Relaxed structures from a DFT study of one impact of a neutral 50 eV Ar atom on Si(100)-(2×1), with one F on each dimer atom; incident along the normal, aimed at a point 0.1 Å from the highest Si atom, on a line that passes 0.59 Å from F 1.5 Å above the top and 0.10 Å from Si at the top

They can include metastable forms, forms that only their symmetry keeps from distorting, and reference structures, such as a clean host or a free molecule. Many lattices were held, and may come from another functional. Learned potentials proposed many of the starting structures, and made any amorphous part.

A slab after an impact (16 F, 32 H and 144 Si atoms), relaxed in r2SCAN with the first 64 atoms held:
192
Lattice="10.8715 10.8715 0 -10.8715 10.8715 0 0 0 27.2" pbc="T T F"
H 0.805 0.805 2.004
H 1.912 1.912 2.004
H -1.914 3.522 2
H 3.523 3.523 2.004
H -0.804 4.632 2
H 4.63 4.63 2.004
H -4.63 6.241 2.004
H 0.804 6.24 2
H 6.241 6.241 2.004
H -3.523 7.348 2.004
H 1.914 7.35 2
H 7.348 7.348 2.004
H -7.35 8.957 2
H -1.912 8.959 2.004
H 3.522 8.957 2
H 8.959 8.959 2.004
H -6.24 10.068 2
H -0.806 10.066 2.004
H 4.632 10.068 2
H 10.066 10.066 2.004
H -4.632 11.675 2
H 0.805 11.677 2.004
H 6.24 11.675 2
H -3.522 12.786 2
H 1.912 12.784 2.004
H 7.35 12.786 2
H -1.914 14.393 2
H 3.523 14.395 2.004
H -0.804 15.503 2
H 4.63 15.502 2.004
H 0.804 17.111 2
H 1.914 18.221 2
Si 0 0 2.927
Si -2.718 2.718 2.927
Si 2.718 2.718 2.927
Si -5.436 5.436 2.927
Si 0 5.436 2.927
Si 5.436 5.436 2.927
Si -8.154 8.154 2.927
Si -2.718 8.154 2.927
Si 2.718 8.154 2.927
Si 8.154 8.154 2.927
Si -5.436 10.872 2.927
Si 0 10.872 2.927
Si 5.436 10.872 2.927
Si -2.718 13.589 2.927
Si 2.718 13.589 2.927
Si 0 16.307 2.927
Si -1.359 1.359 4.286
Si -4.077 4.077 4.286
Si 1.359 4.077 4.286
Si -6.795 6.795 4.286
Si -1.359 6.795 4.286
Si 4.077 6.795 4.286
Si -9.513 9.513 4.286
Si -4.077 9.513 4.286
Si 1.359 9.513 4.286
Si 6.795 9.513 4.286
Si -6.795 12.231 4.286
Si -1.359 12.231 4.286
Si 4.077 12.231 4.286
Si -4.077 14.948 4.286
Si 1.359 14.948 4.286
Si -1.359 17.666 4.286
Si -2.716 5.431 5.629
Si -5.441 8.153 5.646
Si 0.004 8.151 5.631
Si 5.436 8.154 5.646
Si -8.153 10.869 5.63
Si -2.719 10.875 5.646
Si 2.717 10.873 5.63
Si 8.154 10.872 5.649
Si -5.434 13.587 5.63
Si 0.003 13.587 5.648
Si 5.437 13.591 5.633
Si -2.716 16.305 5.628
Si 2.719 16.305 5.649
Si 0.002 19.028 5.632
Si -0.007 2.725 5.655
Si 2.71 5.442 5.655
Si -1.356 4.111 7.014
Si -4.072 6.777 6.981
Si 1.327 6.791 7.015
Si -6.806 9.525 6.997
Si -1.35 9.501 6.982
Si 4.07 9.527 6.992
Si -9.501 12.222 6.992
Si -4.095 12.235 6.999
Si 1.368 12.215 7
Si 6.787 12.24 7
Si -6.787 14.936 6.991
Si 4.086 14.934 7.002
Si -1.371 14.955 6.989
Si -4.065 17.656 6.991
Si 1.348 17.676 6.994
Si -1.347 20.381 7.002
Si -2.707 8.132 8.308
Si 2.693 8.181 8.336
Si -2.735 13.603 8.343
Si -5.406 16.275 8.344
Si -0.022 16.323 8.342
Si 2.698 19.042 8.35
Si -2.736 2.753 8.351
Si -0.082 5.515 8.419
Si 0.013 10.848 8.354
Si -10.839 10.861 8.366
Si -5.459 10.883 8.364
Si 5.412 10.899 8.36
Si -8.13 13.564 8.352
Si 2.739 13.56 8.361
Si 5.45 16.289 8.357
Si -2.695 19.004 8.35
Si -1.352 1.385 9.649
Si 1.365 4.105 9.603
Si 4.104 6.824 9.608
Si -4.081 9.497 9.647
Si 6.811 9.529 9.632
Si -1.368 12.229 9.642
Si 1.347 14.94 9.632
Si 4.065 17.664 9.649
Si 1.388 9.532 9.772
Si -6.801 12.221 9.775
Si 4.075 12.226 9.803
Si -4.067 14.939 9.768
Si 6.767 14.919 9.779
Si -1.36 17.657 9.766
Si 1.358 20.373 9.78
Si -1.455 6.883 9.898
Si 2.767 5.424 10.922
Si 0.076 2.727 10.991
Si -5.448 8.126 10.995
Si 5.455 8.166 10.96
Si -2.714 10.875 10.978
Si 8.165 10.884 10.971
Si -0.009 13.586 10.959
Si 2.697 16.301 10.952
F -2.587 8.008 11.054
Si -5.41 13.561 11.147
Si -2.784 5.384 11.195
Si 0.049 8.209 11.181
Si -8.136 10.839 11.169
Si 2.71 10.877 11.188
Si 5.421 13.587 11.189
Si -2.707 16.294 11.155
Si -0.002 19.004 11.156
Si -1.42 3.943 12.44
Si 4.073 4.124 12.389
Si 1.461 6.787 12.389
Si 6.757 6.84 12.411
Si -6.751 9.428 12.448
Si 4.118 9.431 12.435
Si 9.457 9.542 12.415
Si -4.02 12.165 12.442
Si 6.832 12.151 12.449
Si 1.284 12.293 12.442
Si -1.313 14.882 12.433
Si 3.996 15.012 12.429
Si 1.399 17.598 12.431
Si 1.328 1.355 12.46
Si -4.17 6.824 12.525
Si -1.401 9.599 12.489
Si 0.575 4.803 13.152
Si 2.287 3.184 13.573
Si 4.996 5.891 13.633
Si 7.65 8.642 13.62
Si 5.926 10.332 13.63
Si -4.962 10.372 13.649
Si 2.206 14.09 13.621
Si 0.492 15.79 13.628
Si 3.28 7.593 13.656
Si -3.214 8.66 13.701
Si 10.394 11.295 13.653
Si -0.509 11.407 13.677
Si 8.659 12.978 13.679
Si -2.248 13.108 13.658
Si 4.873 16.793 13.682
Si 3.169 18.527 13.661
F 2.588 3.077 15.147
F 5.437 5.454 15.117
F 8.029 8.276 15.141
F -5.441 10.823 15.124
F 10.822 10.855 15.14
F -2.721 13.553 15.134
F 2.594 13.716 15.138
F 2.7 18.978 15.137
F 2.846 7.994 15.153
F -2.827 8.341 15.236
F 5.563 10.703 15.153
F -0.063 11.049 15.183
F 8.273 13.431 15.172
F 0.12 16.146 15.153
F 5.177 16.306 15.187
